Computed values

formula & space group & method & formation energy from the elements [eV atom⁻¹] & experiment \\
\hline
NiAs-type IrSb & - & optB86b-vdW & -0.1 & - \\
titanium(III) nitride (TiN) & - & DFT-r2SCAN & -1.9 & formation enthalpy = -337.9 kJ/mol (fcc metal lattice, 298 K) \\
Li2ThPt2 & R-3m & DFT-r2SCAN & -0.9 & - \\
CoZn3 & P63/mmc & DFT-r2SCAN & 0.0 & - \\
ilmenite-type zinc metatitanate & - & r2SCAN+rVV10 & -2.7 & formation enthalpy = -309.1 kcal/mol (298 K) \\
NiAs-type NiTe & P63/mmc & r2SCAN+rVV10 & -0.2 & formation enthalpy = -8.52 kcal/mol (NiAs type, 298 K) \\
CuGa3As2Te2 & P-4m2 & DFT-r2SCAN & -0.4 & - \\
Ge2MnNi3 & No. 11 & DFT-r2SCAN & -0.3 & - \\